Simulation summary

With r2SCAN+rVV10, we obtain for rhombohedral CdAg2GeCl6 in R3 a formation enthalpy of -0.94 eV atom⁻¹.